With r2SCAN+rVV10, we obtain for the reaction Si-O + NH3 → Si-NH2 + H-O of one molecule with one Si-O bond in glassy CaMgSi2O6 (for the bond with the lowest-energy transition state found) (remark: barely checked against measurements; a learned potential made the glass; probably about 0.2 eV too low, to judge by coupled cluster on molecules; the search is unsure in glasses with a metal; includes the molecule's move from another atom, where it may react more easily) an E_a (from the molecule's lowest state next to the bond) of 0.60 eV.

With HSE06-D3(BJ)//r2SCAN+rVV10, we obtain for the etch step (*Si)2(*SiCl)SiCl + CF3(g) → (*Si)(*SiCl)SiCl(CF3) + *Si• (CF3• breaking the Si-Si back bond) on Si(100)-(2×1), with one Cl on each dimer atom (1.18 nm² cell) (remark: this method missed its lab check on barriers; a higher saddle may lie on the way; a lower path may exist; semilocal DFT tends to lower or remove radicals' barriers) an E_act (adsorbed reactants → TS) of 1.10 eV, an energy of the transition state with respect to the infinitely separated reactants of 1.00 eV, an E_a (reverse) of 0.88 eV and an overall reaction barrier, taken as the greatest climb from any state to one after it of 1.10 eV.

Calculations on the reaction C3H7* → H* + C3H6(g) (β-hydride elimination; the group's β H atom goes to the Ge atom that bore the alkyl) at the two atoms of one dimer (Ge-C3H7 and Ge-H) on otherwise H-terminated Ge(001)-(2×1) (2.56 nm² simulation cell) with HSE06-D3(BJ)//r2SCAN+rVV10 with a CCSD(T) cluster correction (remark: not checked against measurements) yield a barrier height of 3.62 eV and a reverse barrier height with respect to the products in their adsorbed state of 2.44 eV.

Calculations on the reaction Si-O + H2S → Si-SH + H-O of one molecule with one Si-O bond in glassy Si2N2O (attack at the Si of one SiO1N3 unit, 1.64 Å bond taken as typical, leaving O shared by 2 Si with a bridging angle of 114°) with PBE0-D3(BJ) on r2SCAN+rVV10 geometries (remark: barely checked against measurements; a learned potential made the glass; other bonds change too; probably about 0.2 eV too low, to judge by coupled cluster on molecules; the highest of 2 saddles; includes the molecule's move from another atom, where it may react more easily; the attacked bond doesn't fully break) yield an E_a (from the molecule's lowest state next to the bond) of 2.10 eV.

Calculations on the reaction In (adatom) + As (top layer) → In (top layer) + As (adatom) (an adatom's exchange into the top layer) on adsorbate-free As-terminated Si(001) surface with 2×1 periodicity (2.36 nm² simulation cell) with RPBE//r2SCAN+rVV10 (remark: not checked against measurements; a higher saddle may lie on the way) yield a barrier height of 1.46 eV and an energy barrier of the reverse step of 0.69 eV.

Calculations on the reaction Sn-O + NH3 → Sn-NH2 + H-O of one molecule with one Sn-O bond in glassy ZnSnO3 (one typical site with d(Sn–O) = 2.03 Å, CN(attacked Sn) = 6 O, CN(leaving O) = 1 Zn + 2 Sn, angles at O = 106° and 128° to this bond) with PBE0-D3(BJ) on r2SCAN+rVV10 geometries (remark: barely checked against measurements; a learned potential made the glass; other bonds change too; probably about 0.2 eV too low, to judge by coupled cluster on molecules; the search is unsure in glasses with a metal; includes the molecule's move from another atom, where it may react more easily; a higher saddle may lie on the way) yield an E_a (from the molecule's lowest state next to the bond) of 1.32 eV.

Calculations on the etch step (*O)2SiF2 + ClF3(g) → (*O)SiF3 + *OClF2 (ClF3 breaking the Si-O back bond) on a-SiO2 with a surface fluorine concentration of 4.1 at./nm² (Si center, neighbors before reaction F (1.56 Å), F (1.58 Å), O (1.60 Å) and O (1.61 Å), scission of the 1.61 Å bond, 1.45 nm² cell) with HSE06-D3(BJ)//r2SCAN+rVV10 with a ωB97M-V cluster correction (remark: r2SCAN+rVV10 missed its lab check on barriers; a lower path may exist; one patch of a glass that a learned potential made; one site of one small amorphous model; the surface is metastable, as it has a lower form) yield an E_act (adsorbed reactants → TS) of 1.06 eV, an energy of the transition state with respect to the infinitely separated reactants of 0.68 eV, an E_a (reverse) of 0.77 eV and an overall reaction barrier, taken as the greatest climb from any state to one after it of 1.06 eV.

With ωB97M-V//r2SCAN+rVV10, we obtain for the ligand transfer O* + TaF5 → O-TaF4* + F*, which hands F to a top Zn atom (originally bonded to 3 O) on bare (10-10) face of hexagonal wurtzite ZnO (in-plane supercell area: 1.34 nm2) (remark: not checked against measurements; a higher saddle may lie on the way; the saddle may be that of another motion) an E(TS) − E(adsorbed state) of 1.02 eV, an E_TS − E_separated reactants of -2.23 eV and an E_b,rev of -0.01 eV.

With HSE06-D3(BJ)//r2SCAN+rVV10, we obtain for the reaction O-H* + Sn(NMe2)4 → O-Sn(NMe2)3* + HNMe2 (first ligand exchange) on β-Ga2O3(010) slab hydroxylated with 5.8 terminal and 5.8 bridging OH per nm² (computational cell spanning 1.37 nm^2) (remark: r2SCAN+rVV10 missed its lab check on barriers; a lower path may exist) an E_act (adsorbed reactants → TS) of 0.33 eV, a barrier height measured from the separated reactants of -1.12 eV and a back-reaction barrier from the surface-bound products of 0.53 eV.

Calculations on the etch step *InCl + Cl2(g) → *InCl-Cl + Cl (on 1 As), where Cl is shared with In (Cl2 splitting its Cl-Cl bond; once the site has reacted with 1 Cl2) on pristine InAs(110) surface (in-plane supercell area: 1.57 nm2) with ωB97M-V//r2SCAN+rVV10 (remark: not checked against measurements; a barrierless path may exist; a higher saddle may lie on the way; a lower path may exist; the saddle covers only a later part of the step) yield a forward activation energy, relative to the initial state (IS) of 0.49 eV and an E_TS − E_separated reactants of -2.19 eV.

Calculations on the reaction H2(g) + CH3* → H* + CH4(g) (exchange with a surface group; the molecule's H atom bonds to the surface group's C atom, and the rest of the molecule stays on the surface) at a surface In atom on otherwise clean InSb(110) surface (H adsorbed on a neighbouring Sb atom, 1.80 nm² slab cell) with ωB97M-V//r2SCAN+rVV10 (remark: not checked against measurements) yield a barrier height referenced to the adsorbed state of 1.70 eV, an E_TS − E(separated reactants) of 1.59 eV, a reverse barrier height with respect to the products in their adsorbed state of 1.96 eV and a max(E_j − E_i) over all states i and later states j of the reaction path, including the desorbed state of 1.70 eV.

Calculations on the reaction Si2H6(g) → Si2H5* + H* (dissociative adsorption; Si2H5 goes to the Ge atom and H to the Si atom) at the two atoms of one dimer (bare Si and bare Ge) on bare Si0.5Ge0.5(001)-2×1 surface, epitaxially strained to silicon (−2.0%) (2.36 nm² simulation cell) with rev-vdW-DF2//r2SCAN+rVV10 (remark: r2SCAN+rVV10 missed its lab check on barriers; one random arrangement of the alloy) yield a barrier height referenced to the adsorbed state of 0.33 eV, an E_TS − E(separated reactants) of -0.23 eV, an energy barrier of the reverse step of 1.58 eV and an effective energy barrier (largest climb from any state to any later state on the path) of 0.33 eV.

Calculations on the reaction AsH3(g) → AsH2* + H* (dissociative adsorption; AsH2 goes to the Ga atom and H to the As atom) at two top atoms that face each other across a trough (bare Ga and bare As) on bare GaAs(110) (1.35 nm² simulation cell) with rev-vdW-DF2//r2SCAN+rVV10 (remark: r2SCAN+rVV10 missed its lab check on barriers) yield a barrier height referenced to the adsorbed state of 0.42 eV, an E_TS − E(separated reactants) of -0.08 eV and an energy barrier of the reverse step of 0.24 eV.

With HSE06-D3(BJ)//r2SCAN+rVV10, we obtain for the reaction SiH2Cl2(g) + H* → SiH2Cl* + HCl(g) (exchange with a surface group; the two bonds swap partners) at a surface Si atom on H-terminated 3C-SiC(001)-(2×1) (1.52 nm² simulation cell) (remark: not checked against measurements) a barrier height referenced to the adsorbed state of 2.56 eV, an E_TS − E(separated reactants) of 2.13 eV, a reverse barrier height with respect to the products in their adsorbed state of 1.65 eV and a max(E_j − E_i) over all states i and later states j of the reaction path, including the desorbed state of 2.56 eV.

With rev-vdW-DF2//r2SCAN+rVV10, we obtain for the reaction O-TaCl4* + H2O → O-TaCl3(OH)* + HCl (co-reactant's ligand exchange; following O-H* + TaCl5 → O-TaCl4* + HCl; the grafted Ta is bonded to one O and two OH of the surface) on hydroxylated α-Al2O3(0001), with 15.3 bridging OH per nm² (1.37 nm² cell) (remark: r2SCAN+rVV10 missed its lab check on barriers; a higher saddle may lie on the way; a lower path may exist) an E_act (adsorbed reactants → TS) of 0.93 eV and a barrier height measured from the separated reactants of 0.21 eV.

Calculations on the ligand transfer Cl* + Hhfac → hfac* + HCl, which hands hfac to a top La atom (originally bonded to 8 Cl) on (10-10) LaCl3 (in-plane supercell area: 1.96 nm2) with HSE06-D3(BJ)//r2SCAN+rVV10 (remark: r2SCAN+rVV10 missed its lab check on barriers) yield an E(TS) − E(adsorbed state) of 0.61 eV, an E_TS − E_separated reactants of -0.30 eV, an energy barrier of the back reaction from the adsorbed products of 0.12 eV and a largest cumulative energy rise from any state to a later one on the reaction and desorption pathway of 0.77 eV.

With PBE0-D3(BJ) on r2SCAN+rVV10 geometries, we obtain for the reaction Si-Si + NH3 → Si-NH2 + H-Si of one molecule with one Si-Si bond in silicon-rich hydrogenated amorphous silicon nitride (SiN:H) with 13% H (modelled as Si52N56H16) (at the bond with the lowest transition state found) (remark: barely checked against measurements; the glass is a bond-switching model; probably about 0.2 eV too low, to judge by coupled cluster on molecules; a higher saddle may lie on the way) an E_a (from the molecule's lowest state next to the bond) of 1.01 eV.

With r2SCAN+rVV10, we obtain for the etch step CF4(g) → CF3 (on 1 Ru) + F (on 1 Ru), where the CF3 is held only through its F, with no bond from its C to the surface (CF4 breaking its C-F bond) on bare RuO2(110) (1.18 nm² cell) (remark: not checked against measurements; r2SCAN+rVV10's magnetism here may be an artefact) an E(TS) − E(adsorbed state) of 1.55 eV, an E_TS − E_separated reactants of 1.03 eV and an overall activation barrier (maximum energy increase from any state to a subsequent one) of 1.55 eV.

With RPBE//r2SCAN+rVV10, we obtain for the reaction PHC(CH3)3* → PH* + H* + CH2C(CH3)2(g) (β-hydride elimination; the group's β H atom goes to a surface P atom that is bonded to its site) at two bonded surface atoms (Ga-PHC(CH3)3 and P-H) on otherwise clean GaP(110) surface (1.25 nm² simulation cell) (remark: not checked against measurements) a barrier height of 2.88 eV and a reverse barrier height with respect to the products in their adsorbed state of 1.60 eV.

Calculations on the reaction O-H* + O-SiH2(NEt2)* → (O)2SiH2* + HNEt2 (later ligand exchange; following O-H* + SiH2(NEt2)2 → O-SiH2(NEt2)* + HNEt2; the grafted Si is bonded to one O of the surface) on hydroxylated monoclinic HfO2(-111) surface bearing 2.3 terminal OH and 2.3 bridging OH per nm² (computational cell spanning 1.31 nm^2) with HSE06-D3(BJ)//r2SCAN+rVV10 (remark: r2SCAN+rVV10 missed its lab check on barriers; other bonds change too) yield an activation energy E_a of 0.75 eV and a back-reaction barrier from the surface-bound products of 0.25 eV.

Calculations on the reaction ZnEt* → Zn* + Et* (further dissociation; following ZnEt2 → ZnEt* + Et*; the grafted Zn is bonded to three Cu of the surface) on bare Cu(111) (0.88 nm² cell) with r2SCAN+rVV10 (remark: not checked against measurements; other bonds change too) yield a barrier height of 0.97 eV and an energy barrier of the reverse step of 0.28 eV.

Calculations on the reaction GeH4(g) + H* → GeH3* + H2(g) (exchange with a surface group; the molecule's H atom bonds to the surface group's H atom, and the rest of the molecule stays on the surface) at a surface N atom on H-covered InN(000-1) surface (H on 3 of every 4 surface atoms, 1.30 nm² slab cell) with HSE06-D3(BJ)//r2SCAN+rVV10 (remark: not checked against measurements; the saddle covers only part of the step) yield a barrier height referenced to the adsorbed state of 0.99 eV, an E_TS − E(separated reactants) of 0.57 eV, a reverse barrier height with respect to the products in their adsorbed state of 0.58 eV and a max(E_j − E_i) over all states i and later states j of the reaction path, including the desorbed state of 0.99 eV.

With rev-vdW-DF2 on r2SCAN+rVV10 geometries, we obtain for the reaction Al-O + CH3OH → Al-OCH3 + H-O of one molecule with one Al-O bond in amorphous LaAlO3 (at one 1.81 Å bond picked as typical, with the attacked Al bonded to 4 O, and the leaving O to 2 Al and 2 La at angles of 94°, 97° and 158° to the bond) (remark: barely checked against measurements; a learned potential made the glass; other bonds change too; probably about 0.2 eV too low, to judge by coupled cluster on molecules; the search is unsure in glasses with a metal; includes the molecule's move from another atom, where it may react more easily; the attacked bond doesn't fully break) an E_a (from the molecule's lowest state next to the bond) of 1.05 eV.

With r2SCAN+rVV10, we obtain for the reaction SbH3(g) → SbH2* + H* (dissociative adsorption; SbH2 goes to the Ge atom and H to the Sn atom) at the two atoms of one dimer (bare Ge and bare Sn) on clean Ge(001)-(2×1) (2.56 nm² simulation cell) (remark: this method missed its lab check on barriers; a barrierless path may exist; a lower path may exist) a barrier height referenced to the adsorbed state of 0.76 eV, an E_TS − E(separated reactants) of -0.12 eV and an energy barrier of the reverse step of 1.49 eV.

Calculations on the reaction C5H5* → C5H4* + H* (ligand's decomposition on a metal; following CpH → C5H5* + H) on adsorbate-free Ta(110) (1.23 nm² simulation cell) with rev-vdW-DF2//r2SCAN+rVV10 yield a barrier height of 0.81 eV and an energy barrier of the reverse step of 1.24 eV.

With RPBE//r2SCAN+rVV10, we obtain for the reaction N-H* + GaMe3 → N-GaMe2* + CH4 (first ligand exchange) on TiN(111), with a full layer of NH in the places of the next N (0.93 nm² cell) (remark: r2SCAN+rVV10 missed its lab check on barriers) a barrier height referenced to the adsorbed state of 1.31 eV, an E_TS − E(separated reactants) of 1.68 eV, a reverse barrier height with respect to the products in their adsorbed state of 1.83 eV and a max(E_j − E_i) over all states i and later states j of the reaction path, including the desorbed state of 1.68 eV.

With HSE06-D3(BJ)//r2SCAN+rVV10 with a CCSD(T) cluster correction, we obtain for the reaction N-H* + SiH2Me2 → N-SiHMe2* + H2 (first ligand exchange) on β-Si3N4(0001) with NH2 at 6.0 × 10¹⁴ cm⁻² and NH at 6.0 × 10¹⁴ cm⁻² (computational cell spanning 1.50 nm^2) (remark: r2SCAN+rVV10 missed its lab check on barriers) an E_act (adsorbed reactants → TS) of 1.66 eV, a barrier height measured from the separated reactants of 1.27 eV, a back-reaction barrier from the surface-bound products of 2.15 eV and an overall barrier E_b (biggest climb from any state to a downstream state, up to and including desorption) of 1.66 eV.

Calculations on the ligand transfer O* + WOF4 → O-WOF3* + F*, which hands F to a top Mg atom (originally bonded to 5 O) on pristine MgO(100) surface (in-plane supercell area: 1.41 nm2) with rev-vdW-DF2//r2SCAN+rVV10 (remark: not checked against measurements; a higher saddle may lie on the way; the saddle may be that of another motion) yield an E(TS) − E(adsorbed state) of 2.26 eV, an E_TS − E_separated reactants of -0.15 eV and an E_b,rev of 0.05 eV.

Calculations on the etch step F2(g) → F (on 2 La and 1 O) + F (on 3 La), with the surface's La-O formed (F2 breaking its F-F bond) on bare hexagonal La2O3(0001) (1.20 nm² cell) with r2SCAN+rVV10 (remark: not checked against measurements; no saddle was found) yield a barrier height above the first point on the reaction path of 0.00 eV.

Calculations on the reaction Sn-O + CH3OH → Sn-OCH3 + H-O of one molecule with one Sn-O bond in glassy SnO2 (for the bond with the lowest-energy transition state found) with r2SCAN+rVV10 (remark: barely checked against measurements; a learned potential made the glass; probably about 0.2 eV too low, to judge by coupled cluster on molecules; the search is unsure in glasses with a metal; the molecule may have easier ways to react; the attacked bond doesn't fully break; includes the molecule's move from another atom, where it may react more easily) yield an E_a (from the molecule's lowest state next to the bond) of 0.64 eV.

Calculations on the reaction OH* → O* + H* (decomposition of an adsorbed fragment; the group's H moves to a surface N atom that is three or more bonds from its site, and its O atom bonds to a surface Al atom that is two bonds from its site) at two bonded surface atoms (Al-OH and N-H) on otherwise clean AlN(10-10) (computational cell spanning 1.23 nm^2) with rev-vdW-DF2//r2SCAN+rVV10 (remark: r2SCAN+rVV10 missed its lab check on barriers) yield an activation energy E_a of 1.18 eV and an E_a (reverse) of 1.08 eV.

Calculations on the etch step *Y + *OH + HCl(g) + H2O(g) → *Y-Cl + H2O(g) + H2O(g) (HCl turning OH into H2O, with H2O as the proton's relay) on hydroxylated bixbyite Y2O3(111), with 3.1 bridging OH per nm² (in-plane supercell area: 1.94 nm2) with RPBE//r2SCAN+rVV10 (remark: not checked against measurements; a barrierless path may exist; a lower path may exist; the barrier may be largely the molecule's release from another site) yield an E(TS) − E(adsorbed state) of 0.17 eV, an E_TS − E_separated reactants of -0.06 eV, an energy barrier of the back reaction from the adsorbed products of 1.58 eV and a largest cumulative energy rise from any state to a later one on the reaction and desorption pathway of 0.70 eV.